Simulation summary

Cd4Mg4Se3S5 (space group P-4m2, #115), (001) surface plane | r2SCAN | specific surface energy: 0.51 J/m2
VO (space group Pmmn) | HSE06 | magnetic moment per atom: 0.00 μB/atom